Simulation summary

rhombohedral BaSr$_{2}$P$_{2}$O$_{8}$ (R-3m), +3% biaxial strain in the (0001) plane by HSE06@PBE → calculated minimum vertical band gap 6.916 eV
In2FeF4 (I4/mmm) by r2SCAN+rVV10 → electronic density of states near the Fermi level (within about 0.2 eV) 0.565 states/eV per atom, spin polarisation in the vicinity of the Fermi level -92.65 %, largest local magnetic moment (spin contribution) 3.481 μB
orthorhombic perovskite BaTiO$_{3}$, +1.2% biaxial strain in the (100) plane by HSE → calculated band gap E$_{g}$ 3.99 eV [expt.: BaTiO3 (perovskite): band gap = 3.2 eV (approximate, undoped)]
HfWO4 (P4/mmm) by r²SCAN → heat of formation -2.67 eV per atom
trigonal NbWMo$_{2}$Se$_{8}$ (P3m1), -1% biaxial strain in the (0001) plane by PBE+D3(BJ) → electronic density of states near the Fermi level (within about 0.4 eV) 0.227 states/eV per atom, ΔE vs. the undeformed cell 2.931 meV atom⁻¹, mean in-plane stress (negative in compression) -2.239 GPa
TaWS4, sheet, +1.2% biaxial strain in its plane by PET-OMat-S (machine-learned potential) (remark: without LO-TO splitting) → highest optical phonon frequency at Γ 393 1/cm
Pb2TiSnO6 (P4/mmm) by r2SCAN+rVV10 (remark: doubtful) → CBM effective mass 0.76 m0
orthorhombic Na$_{2}$CrO$_{4}$ (Cmcm) by GGA-PBE (remark: doubtful) → m$_{h}$* (harmonic average over directions) 3.662 m0
tetragonal PbSi$_{4}$C$_{5}$ (I-4) by GFN1-xTB (tight binding) → m$_{h}$* (harmonic average over directions) 0.841 m0, G$_{H}$ 118.5 GPa, VRH Young's modulus 292.9 GPa, elastic stiffness coefficient c$_{11}$ 318.1 GPa, elastic stiffness coefficient c$_{12}$ 105.5 GPa
tetragonal MgSnS$_{2}$ (P4/mmm) by GGA-PBEsol (remark: without LO-TO splitting) → highest optical phonon frequency at Γ 184 1/cm
monoclinic MgCd$_{2}$Zn$_{2}$Te$_{5}$ (C2/m) by MACE-MPA-0 (machine-learned potential) → softest optical mode frequency at q = 0 (negative if unstable) -60.69 1/cm
hexagonal K$_{5}$AgSe$_{3}$ (P-62m), -1.5% biaxial strain in the (0001) plane by GGA-PBEsol → calculated minimum vertical band gap 1.134 eV
monoclinic HfIrGe$_{2}$Si$_{2}$ (C2), at 5 GPa by LDA → calculated band gap E$_{g}$ 0.00 eV
cubic SnSiO$_{3}$ (Pm-3m) by GGA-PBE → m$_{h}$* (harmonic average over directions) 0.398 m0, G$_{H}$ 116.6 GPa, VRH Young's modulus 293.6 GPa, elastic stiffness coefficient c$_{11}$ 275.7 GPa, elastic stiffness coefficient c$_{12}$ 166.7 GPa
double perovskite Ba$_{2}$YNbO$_{6}$, +1.5% biaxial strain in the (001) plane, other dimensions held by r²SCAN (remark: doubtful) → CBM effective mass 0.74 m0
monoclinic IrNiCu$_{2}$ (Cm) by r²SCAN (remark: doubtful: it includes the strain energy of another functional's geometry) → heat of formation 0.10 eV per atom